First-principles data

HSE06 ΔSCF on r2SCAN+rVV10 geometries run on amorphous SiO2 with 4.1 OH per nm², C atom (in C8H20HfO4; bonded to 2 H, O and C; C-O 1.45 Å, C-C 1.51 Å) of reacted Hf(OEt)4 (split into C6H15HfO3 (on O) and C2H5O (on Si)), coverage 0.34 per nm² (remark: not checked against measurements; one small patch, and a learned potential made the glass; the surface is metastable, as it has a lower form; other products may be lower) finished: core-level C 1s binding-energy shift (relative to C bonded to 2 H, O and C in gaseous Hf(OEt)4) = 0.38 eV